{"formula": "SrCO3", "sg": "No. 11", "case": "(010) face, 7.6 Å slab", "xc": "HSE06 hybrid DFT", "valence band maximum below the vacuum level [eV]": 7.04}
{"formula": "V2O5", "sg": "C2/m", "case": "sheet, 1 layer", "xc": "mBEEF", "valence band maximum below the vacuum level [eV]": 9.35}
{"formula": "orthorhombic AgInSe2", "case": "(010) face, 8.5 Å slab", "xc": "TASK", "valence band maximum below the vacuum level [eV]": 5.74}
{"formula": "Hf4TiSSe9", "case": "sheet", "xc": "HLE17", "valence band maximum below the vacuum level [eV]": 7.21}
{"formula": "CsCdInP2", "sg": "No. 12", "case": "(100) face, 20.5 Å slab", "xc": "r2SCAN+SOC", "valence band maximum below the vacuum level [eV]": 3.69}
{"formula": "TaWReS6", "case": "chlorine at the sulfur position (Cl_S) (next to 1 Re and 2 W) in a sheet, 1 out of 30", "xc": "DFT (PBEsol)", "remark": "doubtful", "valence band maximum below the vacuum level [eV]": 4.86}
{"formula": "Sr3AsBi", "sg": "No. 59", "case": "(100) face, 7.2 Å slab", "xc": "r2SCAN meta-GGA", "valence band maximum below the vacuum level [eV]": 3.79}
{"formula": "scheelite ZrGeO4", "case": "(101) face, 13.3 Å slab", "xc": "r2SCAN meta-GGA", "valence band maximum below the vacuum level [eV]": 6.35}
{"formula": "ordered Sn0.4Ge0.2Si0.4", "sg": "No. 12", "case": "(110) face, H-terminated 8.2 Å slab", "xc": "vdW-DF3-opt1", "valence band maximum below the vacuum level [eV]": 4.94}
{"formula": "CsBH4", "case": "thin (001)-oriented layer, ~14 Å thick, indexed on the ordered crystal's axes, outermost H replaced by F", "xc": "HISS", "valence band maximum below the vacuum level [eV]": 7.99}
{"formula": "RbLi2F3", "sg": "No. 71", "case": "(100) face, 3.8 Å slab", "xc": "DFT (PBEsol)", "valence band maximum below the vacuum level [eV]": 6.93}
{"formula": "In5N2PAs2", "sg": "R3m", "case": "(11-20) surface, 5.9 Å film", "xc": "DFT (PBEsol)", "valence band maximum below the vacuum level [eV]": 5.05}
{"formula": "ordered Mg0.75Zn0.25O", "sg": "No. 44", "case": "(100) face, 3.5 Å slab", "xc": "HSE06 hybrid DFT", "valence band maximum below the vacuum level [eV]": 6.11}
{"formula": "RbKSc2As2O", "sg": "No. 107", "case": "(100) face, 4.3 Å slab", "xc": "HSE12s", "valence band maximum below the vacuum level [eV]": 2.50}
{"formula": "GaSF", "sg": "No. 160", "case": "freestanding sheet, 2-layer", "xc": "HSE06+D3(BJ)", "remark": "doubtful", "valence band maximum below the vacuum level [eV]": 4.23}
{"formula": "MgZnTe2", "sg": "I-42d", "case": "(110) surface, 15.5 Å film", "xc": "HSE06 hybrid DFT", "valence band maximum below the vacuum level [eV]": 6.02}
{"formula": "Bi2Se3", "sg": "No. 11", "case": "(100) face, 14.4 Å slab", "xc": "r2SCAN meta-GGA", "valence band maximum below the vacuum level [eV]": 5.78}
{"formula": "NaCd4As3", "sg": "R-3m", "case": "(11-20) surface, 4.4 Å film", "xc": "r2SCAN meta-GGA", "valence band maximum below the vacuum level [eV]": 4.61}
{"formula": "Bi2SSe2", "sg": "No. 160", "case": "freestanding sheet, 2-layer", "xc": "r2SCAN+D3(BJ)", "remark": "doubtful", "valence band maximum below the vacuum level [eV]": 6.40}
{"formula": "RbNa2H3", "sg": "No. 71", "case": "(010) face, 9.5 Å slab", "xc": "DFT (PBEsol)", "valence band maximum below the vacuum level [eV]": 3.99}
{"formula": "Cu2ZnSiO4", "sg": "No. 12", "case": "(010) face, 4.2 Å slab", "xc": "DFT (PBEsol)", "valence band maximum below the vacuum level [eV]": 4.88}
{"formula": "InSiTe3", "case": "freestanding sheet", "xc": "SCAN+rVV10", "valence band maximum below the vacuum level [eV]": 5.48}
{"formula": "ScSbSe2Te", "sg": "Cm", "case": "sheet, 1 layer", "xc": "DFT-LDA", "remark": "doubtful", "valence band maximum below the vacuum level [eV]": 5.37}
{"formula": "SiGe", "sg": "Pnnm", "case": "(100) surface, 11.1 Å film, hydrogen-capped", "xc": "r2SCAN meta-GGA", "valence band maximum below the vacuum level [eV]": 4.96}